Within r2SCAN, orthorhombic Sn2SiGe [No. 44] is found to have a cell volume per atom of 27.9 Å3/atom.
Within r2SCAN, rhombohedral Cd4SSe3 [No. 160] is found to have a cell volume per atom of 27.9 Å3/atom.